{"formula": "β-trisilicon tetranitride", "case": "Pt_i diffusion, path: the lowest for long-range travel along one line, charge 0", "xc": "hybrid DFT (HSE06)", "remark": "not checked against measurements", "lowest principal value of the saddle's elastic dipole less the ground state's orientation average (positive if it expands the crystal) [eV]": -6.5, "middle principal value of the saddle's elastic dipole less the ground state's orientation average (positive if it expands the crystal) [eV]": -0.9, "highest principal value of the saddle's elastic dipole less the ground state's orientation average (positive if it expands the crystal) [eV]": 6.7}
{"formula": "(001) face of silicon (2×1 structure, rest of the surface covered with H)", "case": "band of the wag of SiH2 bonded to two Si (mixed with the twist of SiH2 bonded to two Si; one mode per cell) at the reacting site after the step Si2H6(g) → Si2H5* + H* (at the two atoms of one dimer (bare Si and bare Si)), 2.4 nm² cell", "xc": "r2SCAN+rVV10", "remark": "not checked against measurements; this method's intensities are noisy on Si and Ge, and weak ones by twofold or more; the product may have lower forms", "infrared intensity (per cell, field normal to the surface) [km/mol]": 38}
{"formula": "wet-etch step in which aqueous HF2⁻ breaks the Ge-Si bond of the SiGe cluster model Ge(SiH3)F2-SiH3", "case": "3 further explicit waters, etchant at 1 mol/L, associative path", "xc": "ωB97M-V/SMD//B3LYP-D4", "remark": "this method missed its lab check", "electronic energy of the third intermediate relative to the separated reactants (adduct) [kJ/mol]": -1.8, "electronic energy of the fourth transition state relative to the separated reactants (Ge-Si breaks) [kJ/mol]": 73.4, "electronic energy of the fourth intermediate relative to the separated reactants (with the bond broken and a new group on the center) [kJ/mol]": 66.2, "electronic energy of the fifth transition state relative to the separated reactants (2 H transfers) [kJ/mol]": 68.5, "electronic energy of the product complex relative to the separated reactants [kJ/mol]": -90.3}
{"formula": "one adsorbed Ir atom at a B-type step (triangular microfacet) of Ir(111) with an alternating Ir–In step edge", "xc": "transition-state theory on RPBE with r2SCAN+rVV10's prefactor", "remark": "the same calculation in r2SCAN+rVV10 missed its lab check on barriers; the adatom is metastable, as it's lower once it enters or rearranges the surface; the added element's arrangement is assumed", "rate per path of hopping along the step's foot (25 °C) [s⁻¹]": 1.2, "rate per path of hopping along the step's foot (100 °C) [s⁻¹]": 360, "rate per path of hopping along the step's foot (250 °C) [s⁻¹]": 230000, "rate per path of hopping along the step's foot (400 °C) [s⁻¹]": 8.3e+06}
{"formula": "α-Al2O3", "sg": "R-3c", "case": "Ge on Al's site next to a vacancy of O, charge -2, spin 1/2, about C1 symmetry, nucleus: Ge with 2 O at 2.13 to 2.41 Å and 2 Al at 2.34 to 2.36 Å, part of the defect and with the most spin", "xc": "PBEsol on HSE06 geometries", "net spin on the atom (in its Voronoi cell) [electrons]": 0.474}
{"formula": "unmodified gold (111)", "case": "ordered monolayer of the phosphonic acid C4H11O3P (R-PO(OH)2 → RPO3H* + ½ H2, R = butyl), 4.58 molecules per nm², 1 per cell", "xc": "r2SCAN+rVV10 on rev-vdW-DF2 geometries", "remark": "this kind of calculation missed its lab check; such changes were mostly too negative; without the herringbone reconstruction", "change in work function on coating [eV]": -1.04}
{"formula": "the gas-phase dissociation MoHF3 → MoHF2 + F", "xc": "PBE0-D3(BJ)//ωB97X-D3(BJ)", "remark": "not checked against measurements", "bond dissociation energy at 0 K [eV]": 5.10}
{"formula": "pyridine adsorbed on hydroxylated wurtzite ZnO(0001), with 5.6 bridging OH per nm²", "case": "coverage 0.92 per nm², intact", "xc": "r2SCAN+rVV10 in VASP", "remark": "not checked against measurements; the slab has an unscreened polarization field; a bond of the surface opens", "adsorption energy (negative if bound) [eV]": -0.88}
{"formula": "aqueous cleavage of the Si-O bond of Si(CH3)3-OSi(OH)3 (a cluster model of a silylated oxide or low-k film) by water (helped by ethylenediamine)", "case": "3 further explicit waters, etchant at 1 mol/L, associative path", "xc": "ωB97M-V/C-PCM//B3LYP-D4", "remark": "this method missed its lab check", "Gibbs energy of the reactant complex relative to the separated reactants (25 °C) [kJ/mol]": 7.5, "Gibbs energy of the first transition state relative to the separated reactants (Si-O forms, 25 °C) [kJ/mol]": 97.9, "Gibbs energy of the intermediate relative to the separated reactants (adduct, 25 °C) [kJ/mol]": 80.7, "Gibbs energy of the second transition state relative to the separated reactants (Si-O breaks, 25 °C) [kJ/mol]": 80.6, "Gibbs energy of the product complex relative to the separated reactants (25 °C) [kJ/mol]": 23.9}
{"formula": "unmodified ruthenium (0001)", "case": "ordered monolayer of the thiol C4H10S (R-SH → RS* + ½ H2, R = butyl), 5.29 molecules per nm², 1 per cell", "xc": "rev-vdW-DF2", "remark": "this kind of calculation missed its lab check; such changes were mostly too negative", "change in work function on coating [eV]": -2.47}
{"formula": "2H-WS2", "sg": "P63/mmc", "case": "Pd on W's site", "xc": "DD-RSH-CAM", "remark": "unreliable, as a larger cell changes the relaxation energy greatly", "mean phonon energy (electron capture at charge 0) [meV]": 22}
{"formula": "the reaction AlH2(N(CH3)3)* → AlH2* + N(CH3)3* on Al-terminated γ-TiAl(110)", "xc": "RPBE//rev-vdW-DF2", "remark": "this method puts whole depositions too far uphill", "reaction energy (each species adsorbed separately) [eV]": 0.09}
{"formula": "bare Cu(111) slab", "case": "reaction Si2Cl6 → Si2Cl5* + Cl*, 0.88 nm² cell, gas at 10 Pa", "xc": "transition-state theory on rev-vdW-DF2//r2SCAN+rVV10", "remark": "this method missed its lab check on sticking probabilities; a lower, reacted state exists", "log10 of the net rate per site in s⁻¹, ignoring competing reactions (150 °C)": -4.2, "log10 of the net rate per site in s⁻¹, ignoring competing reactions (250 °C)": -3.4, "log10 of the net rate per site in s⁻¹, ignoring competing reactions (350 °C)": -2.9, "log10 of the net rate per site in s⁻¹, ignoring competing reactions (450 °C)": -3.3}
{"formula": "bare Mo(110) slab", "case": "reaction [C4H9S]* + SiH2(NEt2)2 → NEt2* + [C4H9S]SiH2(NEt2) (SiH2(NEt2)2 = bis(diethylamino)silane) at a full inhibitor layer of butanethiol (bound by BuSH → C4H9S* + ½ H2; 5.9 per nm²), less one molecule per cell,, 1.54 nm² cell, gas at 10 Pa", "xc": "transition-state theory on optB88-vdW//r2SCAN+rVV10", "remark": "not checked against measurements; from a constrained structure, not a true saddle; with estimated vibrations", "log10 of the rate constant of the reaction from the adsorbed state in s⁻¹ (250 °C)": -36.8}
{"formula": "dissociative electron capture by gaseous AuF2 to give AuF + F⁻", "xc": "ωB97M-V//ωB97X-D3(BJ)", "remark": "not checked against measurements; includes a large, rough spin-orbit shift", "thermochemical threshold energy at 0 K [eV]": -0.36}
{"formula": "the aqueous equilibrium [Ga(C2H3N3)(H2O)5]³⁺ + C2H3N3 ⇌ [Ga(C2H3N3)2(H2O)4]³⁺ + H2O", "case": "ligand, in any protonation state: 1,2,4-triazole", "xc": "ωB97M-V/C-PCM//B3LYP-D4 with no outer waters", "remark": "the same calculation in ωB97M-V/SMD missed its lab check", "log10 of the binding constant at 25 °C": 7.3}
{"formula": "gas-phase reaction NiCl2(NH2Me) → NiCl2 + MeNH2", "xc": "a collision-limit estimate on r2SCAN-D4//PBE0-D3(BJ)", "remark": "not checked against measurements", "log10 of an upper bound on the high-pressure rate constant in s⁻¹ (200 °C)": 2.4, "log10 of an upper bound on the high-pressure rate constant in s⁻¹ (300 °C)": 4.9, "log10 of an upper bound on the high-pressure rate constant in s⁻¹ (400 °C)": 6.7}
{"formula": "vanadium aluminium carbide", "sg": "P63/mmc", "case": "vacancy-mediated migration of Si, on Al's site, paired with a vacancy of Al", "xc": "optB86b-vdW on r2SCAN geometries", "remark": "not checked against measurements; activation energies built on it missed their lab check", "migration barrier (within the (001) plane) [eV]": 0.80, "top of the highest hop in which the guest moves (above the lowest guest-vacancy pair) [eV]": 0.64}
{"formula": "a-InGaZnO4 obtained at a quenching rate of 3 K ps⁻¹", "case": "Ga atom (bonded to 5 O; 3.44 Å from the defect) at an O vacancy (charge 0; the missing O was bonded to 1 In and 2 Ga; nearest metals Ga at 1.7 Å, In at 1.9 Å, Ga at 2.4 Å, In at 3.3 Å and Ga at 3.4 Å)", "xc": "HSE06 on r2SCAN geometries", "remark": "such values missed their lab check; a learned potential made the glass", "quadrupole coupling C_Q of ⁷¹Ga [MHz]": -9.8}
{"formula": "gas-phase dissociation BMeCl → BMe + Cl", "xc": "ωB97M-V//ωB97X-D3(BJ)", "remark": "not checked against measurements", "bond dissociation energy at 0 K [eV]": 3.99}
{"formula": "monoclinic HfO2(001) slab supported on non-crystalline SiO2", "case": "O atom (bonded to 1 Si at 1.67 Å and 1 Hf at 1.92 Å with an angle of 137°; bonded to the added Hf; 2.4 Å into the amorphous SiO2 from the interface) at interstitial Hf (charge -2; 1.1 Å into the amorphous SiO2 from the interface) in a stack", "xc": "HSE06 ΔSCF", "remark": "atoms' shifts narrowly missed their lab check; one small model of the interface; includes a wider rearrangement of the stack; atoms move off their sites; includes this model's interface dipole", "core-level O 1s binding-energy shift (relative to the mean line inside the monoclinic HfO2 without the defect) [eV]": -1.65}
{"formula": "Zn substituting for Ni at the Σ5 (310)[001] symmetric tilt grain boundary in NiAl with the CsCl structure", "case": "one solute atom per 0.78 nm²", "xc": "RPBE", "remark": "not checked against measurements", "Rice-Wang change in the work of separation per solute atom (negative if embrittling) (solute left where the cleavage finds it) [eV]": -1.04}
{"formula": "Ti-doped polar orthorhombic HfO2 (Pca2₁) with Ti on 6.25% of cation sites", "case": "(001) film at -3% biaxial strain, one quasi-random Hf30Ti2O64 cell", "xc": "DFT (r2SCAN)", "remark": "not checked against measurements", "mean static permittivity (at fixed strain)": 21.0, "static permittivity normal to the film (at fixed strain)": 22.2, "mean optical permittivity": 4.87, "static permittivity along the long axis a (at fixed strain)": 18.7, "static permittivity along b (at fixed strain)": 21.9, "static permittivity along the polar axis c (at fixed strain)": 22.2}
{"formula": "gas-phase dissociation ZnMe(nBu) → Zn(nBu) + CH3", "xc": "PBE0-D3(BJ)//ωB97X-D3(BJ)", "remark": "not checked against measurements", "bond dissociation energy at 0 K [eV]": 3.00}
{"formula": "conversion of [Zr(OH)2(H2O)6]²⁺ to [Zr(C6H6O7)(H2O)5]²⁺ in water with uptake of one C6H8O7 and loss of 3 H2O", "case": "ligand, in any protonation state: citrate", "xc": "r2SCAN-D4/SMD//B3LYP-D4 with 12 explicit outer waters", "remark": "not checked against measurements, and ωB97M-V/SMD's mean absolute error on binding constants is 1.8 log units", "log10 of the equilibrium constant at 25 °C": 6.4}
{"formula": "(101) surface of α-cristobalite SiO2 with 4.9 Q³ silanols/nm²", "case": "band of the O-H stretch of OH bonded to Hf (one mode per cell) at the reacting site after the step O-HfCl3* + H2O → O-HfCl2(OH)* + HCl (earlier: HfCl4 binds at O-H and loses Cl as HCl), 1.6 nm² cell", "xc": "rev-vdW-DF2", "remark": "not checked against measurements; the product may have lower forms", "infrared intensity (per cell, field normal to the surface) [km/mol]": 22}
{"formula": "polar orthorhombic (Pca21) ZrO2 with Y on 3.12% of the cation sites, Ga on 3.12% of the cation sites and compensating vacancies on 1.56% of the O sites", "case": "stress-free, one quasi-random Zr30YGaO63 cell", "xc": "DFT (LDA)", "mean static permittivity (at fixed strain)": 26.2, "static permittivity along the long axis a (at fixed strain)": 21.5, "static permittivity along b (at fixed strain)": 26.8, "static permittivity along the polar axis c (at fixed strain)": 30.4}
{"formula": "gas-phase reaction e + CrOCl → CrCl + O⁺ + 2e", "xc": "PBE0-D3(BJ)//ωB97X-D3(BJ)", "remark": "not checked against measurements", "thermochemical threshold energy at 0 K [eV]": 18.45}
{"formula": "the gas-phase reaction In(vinyl)3 → InH(vinyl)2 + C2H2", "xc": "r2SCAN-D4//PBE0-D3(BJ)", "remark": "not checked against measurements", "activation enthalpy at 298 K (one step) [kJ/mol]": 209.2}
{"formula": "amorphous HfO2 with 6.7 OH per nm²", "case": "reaction O-H* + MoCl5 → O-MoCl4* + HCl at a full inhibitor layer of 3-hexyne (bound by hexyne + H* → C6H11*; 2.5 per nm²), less one molecule per cell,, 1.19 nm² cell", "xc": "HSE06-D3(BJ)//r2SCAN+rVV10", "remark": "not checked against measurements; from a constrained structure, not a true saddle; one patch of a glass that a learned potential made; the true top may be higher", "transition-state energy (relative to the separated reactants) [eV]": -1.66, "activation barrier (from the adsorbed state) [eV]": 0.51, "shift of the transition-state energy by the inhibitor (inhibited less uninhibited surface, each at its best site) [eV]": 0.70}
{"formula": "the transition state of the gas-phase protolysis Ru(C2H5)Cp(CO)2 + H2O2 → Ru(OOH)Cp(CO)2 + C2H6", "case": "singlet path", "xc": "ωB97X-D3(BJ)", "H-C distance (forming bond) [Å]": 1.31, "H-C Mayer bond order (forming bond)": 0.49}
{"formula": "the gas-phase dissociative ionization e⁻ + Cu(acac)(OH2) → Cu(acac)⁺ + H2O + 2 e⁻", "case": "acac: acetylacetonato", "xc": "ωB97M-V//ωB97X-D3(BJ)", "remark": "not checked against measurements; the double hybrid and the other functionals disagree", "thermochemical threshold energy at 0 K [eV]": 8.41}